First-principles data

- β-Si3N4(0001) with 6.0 NH2 and 6.0 NH per nm², C atom (in C7H9Ru; bonded to 3 H and C) of the adsorbed product of the step N-H* + Ru(EtCp)2 → N-Ru(EtCp)* + EtCpH, coverage 0.67 per nm²: HSE06 ΔSCF on r²SCAN+rVV10 geometries (remark: not checked against measurements; the product may have lower forms) core-level C 1s binding-energy shift (relative to C bonded to 3 H and C in gaseous Ru(EtCp)2) -1.22 eV
- N dangling bond (backed by two Si) near the interface of nitrided SiO2 on Si0.75Ge0.25(110) strained to Si, 0.3 Å into the amorphous SiO2 from interface 2, total charge 0, reaction: N-H → bare N + H in a nearby bond: HISS (remark: one path at one site in one model; the bonds that change differ from those named; not checked against measurements) activation energy of the forward reaction 3.43 eV
- reaction Rh(acac)(cod)* → Rh(acac)* + cod* on Rh(211), acac: acetylacetonate, cod: 1,5-cyclooctadiene: harmonic transition-state theory on RPBE//rev-vdW-DF2 (remark: only an estimate, as no saddle converged) base-10 logarithm of the forward reaction rate constant in s⁻¹ at 200 °C 1.0, base-10 logarithm of the forward reaction rate constant in s⁻¹ at 300 °C 3.4, base-10 logarithm of the forward reaction rate constant in s⁻¹ at 400 °C 5.1, lg(k_rev/s⁻¹) at 300 °C, site-normalised, unit coverages -8.1, log10 of the reaction probability per gas-surface collision at 300 °C -16.9
- InGaZnO4 in a low-density amorphous state at 5.24 g/cm³, O atom (bonded to 1 In and 2 Ga; to 2 In and 2 Ga without the defect; 2.86 Å from the defect) at an O vacancy holding two H (charge 0; as two H on metals; the missing O was bonded to 2 In and 2 Zn; nearest metals Zn at 2.1 Å, In at 2.2 Å, Zn at 2.6 Å, In at 3.2 Å and Ga at 3.4 Å): r2SCAN (remark: such values missed their lab check; a learned potential made the glass; includes a lasting rearrangement of the glass; the sign means little, as η is near 1) ¹⁷O NMR quadrupolar coupling parameter C_Q -2.79 MHz, quadrupole asymmetry parameter η 0.99
- HfO2 [Pca21], F on O's site next to F on O's site, in its lowest form at each charge: r2SCAN (remark: the pair may not be bound; not checked against measurements) E(+2/0) - E_VBM 4.40 eV, pressure coefficient of the energy separation from the VBM up to the (+2/0) level 2 meV/GPa, pressure coefficient of the (+2/0) transition level relative to the conduction band, as depth below the CBM 9 meV/GPa
- second transition state in the aqueous cleavage of the Ge-N bond of Ge(OH)3-NH2 (a cluster model of the oxidised surface of a nitride of Ge) by water, 3 further explicit waters, in pure water, associative path; at this point: Ge-N breaks: B3LYP-D4/C-PCM d(Ge–N) for the bond to the leaving group 2.935 Å, imaginary-mode frequency νi (magnitude) 94 cm^-1
- the gas-phase dissociative electron attachment e⁻ + IrCp(CO)(SMe2) → Ir(CO)(SMe2) + Cp⁻: B2GP-PLYP-D3(BJ)//ωB97X-D3(BJ) (remark: not checked against measurements) Eth (thermochemical, 0 K) 1.98 eV
- single gas-phase pair of neutral Sr and Zr atoms, Φ = V/VC, with VC the bare-nucleus Coulomb repulsion, lowest electronic state found: scalar-relativistic r²SCAN (remark: not checked against measurements; r2SCAN's free Zr atom has a configuration that isn't the lowest in CCSD(T)) screening function at an interatomic distance of 1.8 Å 0.000655, screening function at an interatomic distance of 2 Å 0.000315, screening function at an interatomic distance of 2.2 Å 0.000118, screening function at an interatomic distance of 2.4 Å 8.88e-06, screening function at an interatomic distance of 2.6 Å -5.63e-05
- bare NiAl(110), F atom (bonded to C; one of 3 alike) of intact adsorbed CF3, coverage 1.08 per nm²: RPBE ΔSCF on r²SCAN+rVV10 geometries (remark: not checked against measurements; at best metastable, as a reacted form is lower) F 1s BE shift (after adding the work function of the surface without adsorbates, reference: F attached to H in HF vapor) -3.77 eV
- surface reaction CHCHCHCHCO(ads) + O(ads) → CCHCHCHCO(ads) + OH(ads) on Co(0001): optB88-vdW//rev-vdW-DF2 (remark: not checked against measurements) reaction energy for separately adsorbed reactants and products 0.18 eV
- a single Al adatom on monolayer 1T-PtSe2, unreacted with the surface: HSE06+D3(BJ)//r²SCAN+rVV10 (remark: the same calculation in r2SCAN+rVV10 missed its lab check) atomic binding energy to the surface, referenced to the atom in vacuum (positive if bound) 1.95 eV
- gas-phase reaction GeMe3(NHiPr) → GeMe3 + NHiPr: r²SCAN-D4//PBE0-D3(BJ) (remark: not checked against measurements) BDE at 298 K 317.6 kJ/mol
- wurtzite AlN doped with 25% In on the cation sites, stress-free, single Al36In12N48 special quasirandom structure, collective polarization reversal through the hexagonal-BN-like intermediate: r²SCAN+rVV10 volume per cation site (TS) 21.95 Å³, c/a at the transition state 1.301, theoretical electronic band gap (at the transition state) 2.3 eV
- 3C-carborundum, W-for-C substitution: r²SCAN with HSE06 band edges (remark: a further charge may be stable) lowest value of q among the stable charge states 0.00 e
- single gas-phase pair of neutral Co and Sb atoms, lowest state found, classical two-body scattering using the repulsive portion of V(R), COM collision energy: scalar-relativistic LDA (remark: not checked against measurements) transport cross-section σtr at E = 100 eV 4.29 Å², transport cross-section σtr at E = 300 eV 2.76 Å², transport cross-section σtr at E = 1000 eV 1.49 Å², transport cross-section σtr at E = 3000 eV 0.792 Å²
- gaseous IrF2Cl⁺, cation of: chlorodifluoroiridium: ωB97M-V//ωB97X-D3(BJ) (remark: a ground state's spin is unsure) lowest-energy spin multiplicity 4